| Formula | Symmetry | Method | Result | experimental value |
|---|---|---|---|---|
| ordered Zr0.5Ti0.5O2 | P2_1, No. 4 | LDA | a-axis lattice constant 4.904 angstrom; b-axis lattice constant 5.025 angstrom; c-axis lattice parameter 5.064 angstrom; density 5.475 g/cm^3; mean nearest-neighbour distance 1.974 angstrom; lattice parameter β (conventional cell) 99.16 deg | Zr0.5Ti0.5O2 (orthorhombic, Pbcn): density 5.15 g/cm³ (theoretical density from unit cell) |
| FePd (iron palladium) | P6_3/mmc, No. 194 | PBEsol | average DOS within approximately ±0.2 eV of the Fermi level 0.796 states/eV per atom; mean Fermi speed 3.616 10⁵ m/s; spin polarisation in the vicinity of the Fermi level -63.15 %; maximum local spin moment 2.823 Bohr magnetons | FePd (CuAu (L1_0) type, ordered, P4/mmm): ordered moment 2.9 μB (for Fe, extrapolated to 0 K, neutron diffraction and magnetization) |